Simulation summary

Formula; System; Method; Remark; Nuclear quadrupole coupling constant C_Q of ¹⁷O [MHz]
amorphous InGaZnO4 (cooled at 270 K/ps); "O atom (bonded to 1 Ga and 2 Zn; 3.08 Å from the defect) at an O vacancy holding one H (charge +1; as H on metal; the missing O was bonded to 2 In and 2 Ga; nearest metals Ga at 1.9 Å, In at 2.2 Å, Ga at 2.6 Å, In at 2.8 Å and In at 3.5 Å)"; HSE06 on r2SCAN geometries; "such values missed their lab check; a learned potential made the glass; the sign means little, as η is near 1"; -4.01